Calculations on tetragonal KN3 (uniaxial strain ε = -2% along [100]) with DD-r²SCANH yield a calculated minimum direct band gap of 7.676 eV.
With hybrid DFT (HSE06), we obtain for Cs6OS2 (P-3m1) a calculated minimum direct band gap of 3.159 eV.
Calculations on K2YO6I (Fm-3m) (+3% equibiaxial strain in (001)) with DFT (r2SCAN) yield a calculated minimum direct band gap of 2.704 eV.
Calculations on Hf2GeN4 (I-42d) (+2.4% strain along [001], no Poisson relaxation) with BEEF-vdW yield a calculated minimum direct band gap of 1.967 eV.
Calculations on ordered MgSe0.5Te0.5 (R-3m) (-1.6% equibiaxial strain in (0001)) with DFT (PBEsol) yield a calculated minimum direct band gap of 1.284 eV.
Calculations on Lu4N2O3 (C2/m) (cell parameters taken from La4N2O3) with DD-RSH-CAM yield a calculated minimum direct band gap of 3.570 eV.
Calculations on CsAgCdTe2 (I-4m2) with HSEsol yield a calculated minimum direct band gap of 1.684 eV.
With HSE12, we obtain for Ca2AsPS6 (R3) (-1% equibiaxial strain in (0001)) a calculated minimum direct band gap of 3.888 eV.